Computed values

transition state for gas-phase ligand exchange between W(CH3)6 and Zn(C2H5)2 to give W(C2H5)(CH3)5 and Zn(C2H5)(CH3), 2-step reaction in the singlet state, step 2 by ωB97X-D3(BJ) → r_W–C (bond cleaved in the reaction) 3.22 Å, Mayer bond order of the reaction's scissile W–C bond 0.16, r_Zn–C (bond cleaved in the reaction) 2.66 Å, Mayer bond order of the reaction's scissile Zn–C bond 0.10, W-C bond distance (bond that forms during the reaction) 2.23 Å, bond order (Mayer) of the W–C bond formed on going from reactants to products 1.01
gas-phase WH(CH3)5 + SiH4 ligand-exchange product complex before dissociation into WH2(CH3)4 and SiH3CH3, 2S+1 = 1 by ωB97X-D3(BJ) → r_W–C (bond cleaved in the reaction) 3.88 Å, Mayer bond order of the reaction's scissile W–C bond 0.00, r_Si–H (bond cleaved in the reaction) 1.79 Å, Mayer bond order of the reaction's scissile Si–H bond 0.28, W-H bond distance (bond that forms during the reaction) 1.74 Å, bond order (Mayer) of the W–H bond formed on going from reactants to products 0.62
the transition state of the gas-phase insertion W(CH3)6 + SiF2 → W(SiF2CH3)(CH3)5, singlet path by ωB97X-V → d(W–C) of the breaking bond 2.17 Å, Mayer bond order of the scissile tungsten–carbon bond 1.01, length of the developing tungsten–silicon bond 3.28 Å, forming-bond W-Si Mayer BO 0.35, length of the developing silicon–carbon bond 2.84 Å, forming-bond Si-C Mayer BO 0.10